formula & system & theory & remark & dopant-induced CB edge shift (host-core reference) [eV] & spectral weight retained by the conduction band edge [%] & Sn-projected weight of the conduction-band edge [%] & CBM spin splitting (minority − majority) [eV] \\
\hline
InP (F-43m) with Sn on 3.12% of the P sites (6.1×10²⁰ cm⁻³) & periodic array of neutral dopants, at the undoped r2SCAN+rVV10 lattice, no spin-orbit coupling & LAK on r2SCAN geometries & not checked against measurements; its carriers are neither clearly free nor bound & 0.061 & 94 & 0.6 & 0.013 \\